Computed values

DFT (r2SCAN) predicts that the 155Gd Mössbauer spectrum of Ca3Gd4O9 (R3) has an average Mössbauer isomer shift (IS) referenced to a source in a matrix of SmPd3 of 0.43 mm/s.
DFT (r2SCAN) gives the 155Gd Mössbauer spectrum of GdY3O6 (C2) an average Mössbauer isomer shift (IS) referenced to a source in a matrix of SmPd3 of 0.48 mm/s.
DFT (r2SCAN) gives the 155Gd Mössbauer spectrum of Gd4PtCd (F-43m) an average Mössbauer isomer shift (IS) referenced to a source in a matrix of SmPd3 of 0.13 mm/s.
r2SCAN+rVV10 predicts that the 155Gd Mössbauer spectrum of Gd7RuI12 (R-3) has an average Mössbauer isomer shift (IS) referenced to a source in a matrix of SmPd3 of 0.52 mm/s.